Calculated properties

According to RPBE//rev-vdW-DF2, the reaction Mo((CH3)3CN)2Cl2(g) + 1/2 O2(g) → Mo(s) + 2 CH3C(CH3)NH(g) + 1/2 C2H4(g) + CO(g) + 2 HCl(g) (remark: this method missed its lab check, putting depositions too far uphill) has a ΔE$_{elec}$ of reaction of 1.69 eV, a Gibbs free energy change at 200 °C for gaseous reactants and products each at 1 bar of -1.68 eV, a Gibbs free energy change at 300 °C for gaseous reactants and products each at 1 bar of -2.30 eV and a Gibbs free energy change at 400 °C for gaseous reactants and products each at 1 bar of -2.92 eV.